DFT results

We ran PBEsol on the (010) face of CdZnSe2 (Cm) (film thickness 6.2 Å) and found that its IP is 5.8 eV.
We ran r2SCAN+D3(BJ) on a nanosheet of Cu2WP2Cl2 (Fmm2) (number of layers: 1) (remark: doubtful) and found that its IP is 4.6 eV.